orthorhombic SrCdB8O14 [#31], ion: Mn2+, site: Cd by r2SCAN+U, scaled to measurement => energy of Mn²⁺'s emission from r2SCAN+U 2.35 eV